Simulation summary

* AgGaTe2 (I-42d), +1.5% biaxial strain in the (001) plane, other dimensions held: LDA (remark: doubtful: the gap is so narrow that the bands may be crossed or inverted) computed minimum direct band gap 0.116 eV [measured: unstrained AgGaTe2 (chalcopyrite, I-42d): band gap 1.32 eV (direct)]
* Al₃Ga₄P₂As₅ (Imm2, no. 44): PBE0 computed minimum direct band gap 2.691 eV
* ZrHfSTeSe₂ (Pm, no. 6): HSE03 computed minimum direct band gap 0.546 eV
* B2 strontium monosulfide: SOGGA11-X computed minimum direct band gap 4.581 eV [measured: SrS (phase not stated): smallest direct gap 4.83 eV (2 K, at X)]